1. ordered Al1.5Ga0.5O3 (#7), +2% uniaxial strain along [010]: DFT (r2SCAN) energy relative to the unstrained cell 4.103 meV/atom, uniaxial stress, positive in tension 7.506 GPa
2. CsBrCl2 (#166): G0W0+BSE binding energy of the lowest direct exciton 2.588 eV, energy of the lowest bright exciton 4.671 eV, refractive index at 589 nm with excitons 1.852
3. ordered HfS0.75Se0.5Te0.75 (#156): SCAN+rVV10 volume 25.7 Å³/atom
4. ordered Rb1.5K0.5O (#115): DFT (PBEsol) theoretical band gap 1.47 eV
5. KMg4SbBi2 (#123), +0.8% uniaxial strain along [001]: PBEsol+D3(BJ) energy relative to the unstrained cell 0.258 meV/atom, uniaxial stress, positive in tension 0.360 GPa
6. ordered Cd0.5Hg0.5S0.25Se0.75 (#156): DFT (r2SCAN) density 6.560 g/cm³, mean distance to the nearest neighbour 2.627 Å, lattice constant a 4.311 Å, lattice constant c 14.08 Å, mean distance from the Hg site to its 4 nearest neighbours 2.652 Å
7. RbBrF2 (#194): AM05 volume 27.8 Å³/atom
8. Cs3TaSe2Po2 (#42): PET-MAD-S 1.6 (machine-learned potential) volume 45.7 Å³/atom
9. Rb2BaThSe4 (#10): PET-OMat-S (machine-learned potential) bulk modulus 27 GPa
10. ordered YAgTe0.5S0.5Se (#8): hybrid DFT (HSE06) (remark: doubtful: it includes the strain energy of another functional's geometry) energy of mixing from YAgSSe and YAgTeSe in the Cmm2 structure 5.950 meV/atom
11. AuCoS2 (#194): TPSSh theoretical smallest direct gap 1.779 eV
12. Pd3In2 (#139): DFT (PBEsol) volume 16.6 Å³/atom
13. B2AsN (#115): DFT (PBEsol) (remark: without LO-TO splitting) top optical phonon 837 cm-1
14. Ba2MgSeO6 (#225): DFT (r2SCAN) (remark: doubtful) hole mass (harmonic mean over directions) 1.402 m_e
15. Mn3Ir (#223): hybrid DFT (HSE06) (remark: not the ground state) density of states within about 0.2 eV of the Fermi level 0.552 states/eV per atom, spin polarisation near the Fermi level -51.41 %, largest spin moment on one atom 4.317 μB; vs experiment: Mn3Ir (phase not stated): ordered moment 2.6 μB (for Mn)
16. Ru2Al3 (#139): PET-MAD-S 1.6 (machine-learned potential) volume 13.6 Å³/atom